Within PBE0@PBE, Hf$_8$O$_{13}$ in R$\bar{3}$ is found to have a computed lowest direct band-gap energy E$_{dir}$ of 2.076 eV. Within GW (G₀W₀@PBE), AlScO$_3$ in R3c is found to have a computed lowest direct band-gap energy E$_{dir}$ of 7.366 eV. Within DFT (PBE), GeSb$_2$S$_4$ in R3m is found to have a computed lowest direct band-gap energy E$_{dir}$ of 0.199 eV. Within mBJ, SnCa$_2$GeF$_8$ in P4mm is found to have a computed lowest direct band-gap energy E$_{dir}$ of 4.611 eV. Within revTPSS, Ge$_{15}$Si in Pm (at p = 2 GPa) (remark: doubtful: the gap is so narrow that the bands may be crossed or inverted) is found to have a computed lowest direct band-gap energy E$_{dir}$ of 0.130 eV. Ga$_2$In$_2$PAs$_3$ in Pm (ε$_{biax}$ = -3.6% in the (001) plane) was studied in DFT (PBEsol) (remark: doubtful: the gap is so narrow that the bands may be crossed or inverted), where its computed lowest direct band-gap energy E$_{dir}$ equals 0.044 eV. GeSi$_3$ in Pmm2 was studied in GFN1-xTB (tight binding), where its computed lowest direct band-gap energy E$_{dir}$ equals 0.413 eV. Within DFT (PBEsol), Mg2STe in R3m is found to have a computed lowest direct band-gap energy E$_{dir}$ of 1.341 eV.